DFT results

Within r2SCAN+rVV10, SiH2(NEt2)2 adsorbed on Si(100)-(2×1), with one H on each dimer atom (not dissociated, surface concentration 0.42E14 cm-2) is found to have a deformation energy of the surface of 0.02 eV, a distortion energy of the adsorbate, E_dist,ads of 0.02 eV, an adsorbate-surface interaction energy E_int at the adsorbed geometry of -0.61 eV and a non-local dispersion part of the adsorption energy of -0.49 eV.
Within r2SCAN+rVV10, SiMe2Cl2 adsorbed on hydroxylated α-Al2O3(0001), with 15.3 bridging OH per nm² (not dissociated, surface concentration 0.73E14 cm-2) is found to have a deformation energy of the surface of 0.02 eV, a distortion energy of the adsorbate, E_dist,ads of 0.02 eV, an adsorbate-surface interaction energy E_int at the adsorbed geometry of -0.58 eV and a non-local dispersion part of the adsorption energy of -0.30 eV.
Within r2SCAN+rVV10, Ru(EtCp)2 adsorbed on hydroxylated bixbyite Y2O3(111), with 3.1 bridging OH per nm² (not dissociated, surface concentration 0.52E14 cm-2) is found to have a deformation energy of the surface of 0.05 eV, a distortion energy of the adsorbate, E_dist,ads of 0.02 eV, an adsorbate-surface interaction energy E_int at the adsorbed geometry of -1.26 eV and a non-local dispersion part of the adsorption energy of -0.67 eV.
O3 adsorbed on β-Si3N4(0001) with 6.0 OH and 6.0 NH per nm² (coverage 0.67 per nm², intact) was studied in r2SCAN+rVV10 (remark: the gap nearly closes, so it's sensitive to the cell and method; the surface is metastable, as it has a lower form), where its deformation energy of the surface equals 0.02 eV, its distortion energy of the adsorbate, E_dist,ads equals 0.00 eV, its adsorbate-surface interaction energy E_int at the adsorbed geometry equals -0.41 eV, its non-local dispersion part of the adsorption energy equals -0.16 eV, its change in zero-point vibrational energy on adsorption equals 0.03 eV and its highest harmonic wavenumber of the adsorbate equals 1200 cm-1.
hexafluoroacetylacetone (enol) adsorbed on α-cristobalite SiO2(101) with 4.9 Si-CH3 per nm² (not dissociated, surface concentration 0.61E14 cm-2) was studied in r2SCAN+rVV10, where its deformation energy of the surface equals 0.04 eV, its distortion energy of the adsorbate, E_dist,ads equals 0.03 eV, its adsorbate-surface interaction energy E_int at the adsorbed geometry equals -0.54 eV and its non-local dispersion part of the adsorption energy equals -0.37 eV.
Within r2SCAN+rVV10, pyridine adsorbed on Si0.5Ge0.5(100)-(2×1), with one H on each dimer atom (not dissociated, surface concentration 0.82E14 cm-2) (remark: one random arrangement of the alloy) is found to have a deformation energy of the surface of 0.01 eV, a distortion energy of the adsorbate, E_dist,ads of 0.01 eV, an adsorbate-surface interaction energy E_int at the adsorbed geometry of -0.34 eV and a non-local dispersion part of the adsorption energy of -0.20 eV.
Within r2SCAN+rVV10, 1,3-dimethylimidazol-2-ylidene adsorbed on hydroxylated monoclinic HfO2(-111), with 2.3 terminal OH and 2.3 bridging OH per nm² (not dissociated, surface concentration 0.76E14 cm-2) is found to have a deformation energy of the surface of 0.42 eV, a distortion energy of the adsorbate, E_dist,ads of 0.15 eV, an adsorbate-surface interaction energy E_int at the adsorbed geometry of -2.41 eV and a non-local dispersion part of the adsorption energy of -0.47 eV.
Within r2SCAN+rVV10, pyridine adsorbed on 4H-SiC(0001), with one OH on each top Si atom (not dissociated, surface concentration 1.02E14 cm-2) (remark: an idealized termination) is found to have a deformation energy of the surface of 0.20 eV, a distortion energy of the adsorbate, E_dist,ads of 0.01 eV, an adsorbate-surface interaction energy E_int at the adsorbed geometry of -0.71 eV and a non-local dispersion part of the adsorption energy of -0.28 eV.